DFT results

| formula | space group | functional | result |
|---|---|---|---|
| SrScO(BO₃) | Pnma | r²SCAN | mean Sr Bader volume 16.1 Å3; mean Sc Bader volume 8.7 Å3; mean B Bader volume 1.6 Å3; mean O Bader volume 15.3 Å3 |
| Na2WO4 | Fd-3m | r2SCAN + SOC | hole-band spin splitting 0.00 meV; linear-in-k valence-band spin-splitting parameter 0.00 eV Å; spin splitting of the conduction band 0.00 meV; conduction band spin splitting parameter αc 0.00 eV Å |